transition-state theory on optB88-vdW//r²SCAN+rVV10 run on clean Cu(111), reaction Hthd → thd* + H* (by O-H scission; Hthd = 2,2,6,6-tetramethyl-3,5-heptanedione (enol)), supercell area 1.48 nm², p_gas = 10 Pa (remark: r2SCAN+rVV10 missed its lab check on sticking probabilities; assumes that the H is carried off) finished: log10 of the net rate per site in s⁻¹, ignoring competing reactions (150 °C) = -1.4, log10 of the net rate per site in s⁻¹, ignoring competing reactions (250 °C) = -1.1, log10 of the net rate per site in s⁻¹, ignoring competing reactions (350 °C) = -0.9, log10 of the net rate per site in s⁻¹, ignoring competing reactions (450 °C) = -0.7
transition-state theory on r²SCAN+rVV10 run on amorphous HfO2 with 6.7 OH per nm², reaction RuCp2 → Ru(C5H5)* + C5H5* (RuCp2 = bis(cyclopentadienyl)ruthenium), 1.19 nm² cell, gas at 10 Pa (remark: this method missed its lab check on sticking probabilities; a higher saddle may lie on the way; a lower path may exist; crowded by its periodic images; one patch of a glass that a learned potential made; the product can fall back, so it assumes a further step that takes 1 s; the saddle covers only part of the step; the saddle may be that of another motion; with estimated vibrations) finished: log10 of the net rate per site in s⁻¹, ignoring competing reactions (150 °C) = -24.9, log10 of the net rate per site in s⁻¹, ignoring competing reactions (250 °C) = -22.7, log10 of the net rate per site in s⁻¹, ignoring competing reactions (350 °C) = -21.2, log10 of the net rate per site in s⁻¹, ignoring competing reactions (450 °C) = -20.2